## bare TiN(100), O atom (in OH; bonded to H, and to Ti of the surface) of the adsorbed product of the step H2O → OH* + H* (H2O dissociates at a bond to H), coverage 0.86 per nm²
r²SCAN ΔSCF on r²SCAN+rVV10 geometries results
remark: not checked against measurements; the product may have lower forms
core-level O 1s binding-energy shift (relative to O bonded to 2 H in gaseous H2O, after adding the adsorbate-free surface's work function): -6.48 eV
initial-state part of the O 1s shift (relative to O bonded to 2 H in gaseous H2O, after adding the adsorbate-free surface's work function): -1.76 eV
final-state (screening) part of the O 1s shift (relative to O bonded to 2 H in gaseous H2O, after adding the adsorbate-free surface's work function): -4.72 eV

## amorphous indium gallium zinc oxide with an atomic ratio of In:Ga:Zn = 1:3:2, O atom (of those within 4 Å) whose 1s level changes most at an O vacancy (charge 0)
LAK ΔSCF on r²SCAN geometries results
remark: not checked against measurements; a learned potential made the glass; some sites include a lasting rearrangement of the glass
core-level O 1s binding-energy shift (relative to its element's mean in the defect-free film, mean over 32 sites): 0.08 eV
core-level O 1s binding-energy shift (relative to its element's mean in the defect-free film, lowest of 32 sites): -0.86 eV
core-level O 1s binding-energy shift (relative to its element's mean in the defect-free film, highest of 32 sites): 0.91 eV
scatter (1σ) of the core-level O 1s binding-energy shift (over 32 sites): 0.43 eV
core-level O 1s binding-energy shift (relative to its element's mean in the defect-free film, mean over the 10 sites where it's bonded to 2 Ga and 1 Zn): 0.00 eV
core-level O 1s binding-energy shift (relative to its element's mean in the defect-free film, mean over the 5 sites where it's bonded to 1 Ga and 3 Zn): -0.24 eV

## amorphous InGaZnO4 with an amorphous SiO2 overlayer, O atom (bonded to 2 Ga at 1.82 to 1.88 Å and 1 Zn at 1.94 Å; 2.8 Å from the defect's centre; 5.6 Å into the amorphous InGaZnO4 from the interface) at an O vacancy with added F (charge +1; 6.4 Å into the amorphous InGaZnO4 from the interface) in a stack
PBEsol ΔSCF on HSE06 geometries results
remark: atoms' shifts narrowly missed their lab check; one small model of the interface
core-level O 1s binding-energy shift (relative to the mean line inside the amorphous InGaZnO4 without the defect): 0.91 eV
initial-state part of the O 1s shift (relative to the mean line inside the amorphous InGaZnO4 without the defect): 0.64 eV
final-state (screening) part of the O 1s shift (relative to the mean line inside the amorphous InGaZnO4 without the defect): 0.27 eV

## hydroxylated β-Ga2O3(010), with 5.8 terminal OH and 5.8 bridging OH per nm², O atom (in CHO2; bonded to C, and to Ga of the surface; accepting an H bond from O) of reacted HCOOH (split into CHO2 (on Ga) and H (on O)), coverage 0.73 per nm²
r²SCAN ΔSCF on r²SCAN+rVV10 geometries results
remark: not checked against measurements; other products may be lower
core-level O 1s binding-energy shift (relative to O bonded to C in gaseous HCOOH): -1.68 eV
initial-state part of the O 1s shift (relative to O bonded to C in gaseous HCOOH): 0.34 eV
final-state (screening) part of the O 1s shift (relative to O bonded to C in gaseous HCOOH): -2.02 eV